* Nd(0001)/CaO(100) stack: r²SCAN+rVV10 with HSE06 band edges (remark: this method failed a lab check: a barrier's change between two metals on one substrate; 4f levels left out) n-SBH 1.05 eV, p-SBH 4.26 eV
* TaNi2 in contact with ZnO(10-10): r²SCAN with HSE06 band edges (remark: this method failed its lab check) n-SBH -0.14 eV, p-SBH 2.64 eV
* Au(111)–LaInO3(001) interface: r²SCAN+rVV10 with HSE06 band edges n-SBH 2.29 eV
* LuMg(100)/4H SiC(11-20) stack: r²SCAN+rVV10 with HSE06 band edges (remark: this method failed a lab check: a barrier's change between two metals on one substrate) n-SBH 1.77 eV, p-SBH 1.37 eV
* WIr in contact with β-Ga2O3(100): r²SCAN with HSE06 band edges (remark: this method failed its lab check) n-SBH 0.39 eV, p-SBH 3.80 eV
* Fddd TiSi2(111) on P21/c HfO2(11-1): r²SCAN+rVV10 with HSE06 band edges (remark: this method failed a lab check: a barrier's change between two metals on one substrate) n-SBH 1.34 eV, p-SBH 4.33 eV
* amorphous Ta0.8Mg0.2O1.34N0.57 on GaN: r²SCAN with hybrid band edges (remark: a learned potential made the glass; this method failed a lab check: barrier for electrons) conduction band offset (Ta0.8Mg0.2O1.34N0.57 relative to GaN) 0.698 eV
* V2B3 on Ga2AsSb(001): r²SCAN with HSE06 band edges (remark: this method failed its lab check) n-SBH 0.05 eV, p-SBH 0.36 eV
* TaSb2(001)/As2S3(010) stack: r²SCAN+rVV10 with HSE06 band edges (remark: this method failed a lab check: a barrier's change between two metals on one substrate) n-SBH 1.33 eV, p-SBH 1.38 eV
* CuPd(110)–bixbyite-structured In2O3(110) interface: r²SCAN+rVV10 with HSE06 band edges n-SBH 0.19 eV
* Zr(10-10)/Ca2GeO4(100) stack: r²SCAN+rVV10 with HSE06 band edges (remark: this method failed a lab check: a barrier's change between two metals on one substrate) n-SBH 0.70 eV, p-SBH 4.76 eV
* VPt3 in contact with InGaP2(001): r²SCAN with HSE06 band edges (remark: this method failed its lab check) n-SBH 0.67 eV, p-SBH 1.07 eV